ceria (CeO2) (space group Fm-3m), Mo in an interstitial position / HSE06 hybrid DFT / (+6/+4) transition level above the valence band 1.37 eV / (+6/+4) transition level below the conduction band 2.14 eV / (+4/+3) transition level above the valence band 1.85 eV / (+4/+3) transition level below the conduction band 1.66 eV / (+3/+2) triple donor level above the valence band 1.96 eV / (+3/+2) triple donor level below the conduction band 1.55 eV
monoclinic HfO2, S substituting for O next to Nb substituting for Hf / PBE0 (remark: Nb_Hf–S_O(+7) may not be converged; a level of Nb_Hf–S_O may be missing) / (+7/+5) transition level above the valence band 1.01 eV
SrAu2S2 (space group I41/amd), Sr on Au's site, in the growth that favours it most / r2SCAN+rVV10 with HSE06 band edges / energy of formation for net charge +1 with the electron chemical potential at the VBM 0.32 eV / energy of formation for net charge 0 with the electron chemical potential at the VBM 2.10 eV / energy of formation for net charge -1 with the electron chemical potential at the VBM 4.34 eV / energy of formation for net charge -2 with the electron chemical potential at the VBM 7.00 eV
2H-WS2, sulfur divacancy / HSE06 hybrid DFT / E_b (isolated defects minus complex) for p-type limit, E_F = E_v 0.19 eV / E_b (isolated defects minus complex) for E_F = E_v + E_g/2 0.19 eV / E_b (isolated defects minus complex) for neutral defects 0.19 eV
GaInZnO4 (space group R3m), Zr substituting for In, at the defect's most favorable μ limit / r2SCAN with HSE06 band edges (remark: further charges may be stable) / defect formation enthalpy with the Fermi energy at midgap -0.82 eV
Nb2Cs5S4Cl9 (space group Immm), Nb vacancy, at the defect's most favorable μ limit / r2SCAN+rVV10 with HSE06 band edges (remark: further charges may be stable) / defect formation enthalpy with the Fermi energy at midgap 1.75 eV
AlGaCu2O4 (space group P-3m1), Mg substituting for Cu / r2SCAN with HSE06 band edges / ZPL energy for hole capture by the 0 charge state 2.45 eV / Franck–Condon shift for hole capture at charge 0 0.26 eV / mean energy of the phonons coupled to hole capture by a centre of charge 0 83 meV / Huang–Rhys factor (lower bound) for hole capture in the 0 charge state 3.1 / crossing-point barrier for nonradiative multiphonon hole capture by the center in charge state 0 4.72 eV / peak photon energy emitted if hole capture by the 0 charge state is radiative 2.20 eV
Mg2SnGeN4 (space group Pmn21), N vacancy, site 2a at 0 0.36 0.11, in equilibrium with the phases into which the crystal would decompose / r2SCAN with HSE06 band edges / defect formation enthalpy with the Fermi energy at midgap 1.37 eV